Calculated properties

ordered Nb0.75Ta0.25O2 [No. 21] (+2% (100) biaxial strain) was studied in GGA-PBEsol, where its energy relative to the unstrained structure equals 6.845 meV/atom and its mean biaxial stress (tension positive) equals 4.862 GPa.

InGa2ScN4 [No. 111] (+1% uniaxial strain parallel to [100]) was studied in GFN1-xTB (tight binding), where its energy relative to the unstrained structure equals 0.292 meV/atom and its applied uniaxial stress (σ > 0 for tension) equals 0.792 GPa.

Within MACE-MPA-0 (machine-learned potential), SnSiGe2 [R3m] (+2.4% biaxial strain in the (0001) plane) is found to have an energy relative to the unstrained structure of 9.339 meV/atom and a mean biaxial stress (tension positive) of 2.372 GPa.

ordered AlSb0.25As0.75 [No. 215] (+1.5% biaxial (001) strain at constant perpendicular cell length) was studied in GFN1-xTB (tight binding), where its energy relative to the unstrained structure equals 4.486 meV/atom and its mean biaxial stress (tension positive) equals 2.034 GPa.

In3GaAlSb5 [No. 8] (+1.5% uniaxial strain parallel to [100]) was studied in GGA-PBE, where its energy relative to the unstrained structure equals 1.583 meV/atom and its applied uniaxial stress (σ > 0 for tension) equals 1.011 GPa.

Within GGA-PBE, 2H-SiC [No. 186] (+1% (0001) biaxial strain) is found to have an energy relative to the unstrained structure of 3.695 meV/atom and a mean biaxial stress (tension positive) of 5.611 GPa.

Li3Cd [No. 225] (-0.75% uniaxial strain parallel to [111]) was studied in PET-OMAD-S (machine-learned potential), where its energy relative to the unstrained structure equals 0.156 meV/atom and its applied uniaxial stress (σ > 0 for tension) equals -0.364 GPa.

Within SevenNet-0 (machine-learned potential), ordered Hf0.25Zr0.75O2 [No. 115] (-0.75% (001) biaxial strain) is found to have an energy relative to the unstrained structure of 2.082 meV/atom and a mean biaxial stress (tension positive) of -3.846 GPa.